DFT results

[r²SCAN+rVV10] CsRbBr5Cl (space group Pmn21), no spin: density ρ = 3.90 g/cc, atomisation energy per atom = 2.44 eV per atom